Simulation summary

tetragonal Sc2Y2CSb2(1 0 0) surface [I4/mmm, #139], 4.4 Å thick layer; DFT (PBEsol); density of states within about 0.2 eV of the Fermi level: 1.235 states/eV per atom
Pt4YGe, (001) thin film, film thickness ~14 Å, plane indexed on the ordered lattice; DFT (r2SCAN); density of states within about 0.2 eV of the Fermi level: 0.375 states/eV per atom
rhombohedral PtLa2Se(10-10) surface [R-3m, #166], 12.0 Å thick layer; DFT (r2SCAN); density of states within about 0.2 eV of the Fermi level: 0.678 states/eV per atom
orthorhombic IrLaGe2(0 0 1) surface [Cmcm, #63], 6.6 Å thick layer; hybrid DFT (HSE06); density of states within about 0.2 eV of the Fermi level: 0.344 states/eV per atom
tetragonal NiCoTa(1 0 0) surface [I4mm, #107], 7.8 Å thick layer; MVS; density of states within about 0.2 eV of the Fermi level: 0.745 states/eV per atom; spin polarisation near the Fermi level: -20.09 %; largest spin moment on one atom: 1.564 μB
hexagonal IrZrP [P-62m, #189]; MVS; density of states within about 0.2 eV of the Fermi level: 0.728 states/eV per atom
Ag2In, (101) film, about 8 Å thick ({610} on the underlying cubic axes), with Bi for the outermost In; DFT (r2SCAN); density of states within about 0.2 eV of the Fermi level: 0.361 states/eV per atom
ScAuIn, (11-20) film, about 9 Å thick, with Mg for the outermost In; hybrid DFT (HSE06) (remark: doubtful); density of states within about 0.2 eV of the Fermi level: 0.759 states/eV per atom
tetragonal Ga2CuHf2(1 0 0) surface [P4/mbm, #127], 6.3 Å thick layer; DFT-LDA (remark: doubtful); density of states within about 0.2 eV of the Fermi level: 0.870 states/eV per atom
AuLa2Ge, (110) thin film, approximately 10 Å thick, indexed in the ordered unit cell, with Lu on the outermost La sites; DFT (r2SCAN); density of states within about 0.2 eV of the Fermi level: 0.761 states/eV per atom
tetragonal PdNbTa(1 0 0) surface [P4/nmm, #129], 6.5 Å thick layer; hybrid DFT (HSE06); density of states within about 0.2 eV of the Fermi level: 0.754 states/eV per atom
tetragonal In5AgSb(1 0 0) surface [I4mm, #107], 8.2 Å thick layer; hybrid DFT (HSE06) (remark: doubtful: the cells may differ in a second way, such as a distortion that only some of them made, so their differences needn't come from the stated change); density of states within about 0.2 eV of the Fermi level: 0.410 states/eV per atom
triclinic NbO2(1 0 0) surface [P-1, #2], 8.3 Å thick layer; vdW-DF2; density of states within about 0.2 eV of the Fermi level: 0.344 states/eV per atom
LaAu2GaSn [P4/nmm], (100) surface, 6.8 Å film; HISS+SOC; density of states within about 0.2 eV of the Fermi level: 0.500 states/eV per atom
monoclinic AlZnMg3(1 1 0) surface [C2/m, #12], 16.7 Å thick layer; r²SCAN-L; density of states within about 0.2 eV of the Fermi level: 0.418 states/eV per atom
orthorhombic PdSrBa2 [Immm, #71]; DFT (PBEsol); density of states within about 0.2 eV of the Fermi level: 0.621 states/eV per atom; shear modulus (Hill average): 9.29 GPa; Young's modulus (Hill average): 22.83 GPa; Poisson's ratio (Hill average): 0.228; longitudinal speed of sound in a polycrystal: 2.481 km/s; transverse speed of sound in a polycrystal: 1.472 km/s
rhombohedral AuMgBa2(11-20) surface [R3m, #160], 19.0 Å thick layer; SCAN+rVV10; density of states within about 0.2 eV of the Fermi level: 0.894 states/eV per atom
tetragonal Bi3Sr4Ba2O2(1 0 1) surface [I4/mmm, #139], 14.9 Å thick layer; DFT (PBEsol); density of states within about 0.2 eV of the Fermi level: 0.583 states/eV per atom
BaPdCuGa2 [P4/nmm], (110) surface, 10.9 Å film; r²SCAN+SOC; density of states within about 0.2 eV of the Fermi level: 0.500 states/eV per atom
orthorhombic PtTi(0 0 1) surface [Pnma, #62], 10.9 Å thick layer; DFT (r2SCAN); density of states within about 0.2 eV of the Fermi level: 0.745 states/eV per atom
tetragonal RhZr2Mg(1 1 0) surface [P4mm, #99], 9.1 Å thick layer; DFT (r2SCAN); density of states within about 0.2 eV of the Fermi level: 0.754 states/eV per atom
tetragonal Zn2Co5Mn(1 0 0) surface [I4/mmm, #139], 10.0 Å thick layer; hybrid DFT (HSE06); density of states within about 0.2 eV of the Fermi level: 0.223 states/eV per atom; spin polarisation near the Fermi level: 11.09 %; largest spin moment on one atom: 3.976 μB
tetragonal ZnRh3Nb2(1 1 0) surface [P4/mmm, #123], 8.1 Å thick layer; DFT (r2SCAN); density of states within about 0.2 eV of the Fermi level: 0.835 states/eV per atom
orthorhombic MgCaBa3 [Cmcm, #63]; DFT (PBEsol); density of states within about 0.2 eV of the Fermi level: 1.564 states/eV per atom; shear modulus (Hill average): 6.01 GPa; Young's modulus (Hill average): 15.41 GPa; Poisson's ratio (Hill average): 0.281; longitudinal speed of sound in a polycrystal: 2.425 km/s; transverse speed of sound in a polycrystal: 1.339 km/s